Simulation summary

amorphous phase of InGaZnO4 (270 K/ps quench), Ga atom (neighbours O at 1.80, 1.88 and 1.89 Å; H at 1.61 Å; nearest metal Zn at 2.88 Å; 1.61 Å from the defect) at an O vacancy holding one H (charge +1; as H on metal; the missing O was bonded to 1 In and 2 Ga; nearest metals Ga at 1.8 Å, Ga at 2.0 Å, In at 2.5 Å, In at 3.2 Å and Zn at 3.2 Å) | LAK on r²SCAN geometries (remark: such values missed their lab check; a learned potential made the glass; includes a lasting rearrangement of the glass) | C_Q (e²qQ/h) of ⁷¹Ga: -6.3 MHz | EFG asymmetry parameter η: 0.39